Mg4CdTe5 (space group P3m1, #156) by r2SCAN+rVV10 => total magnetic moment per atom 0.00 Bohr magnetons per atom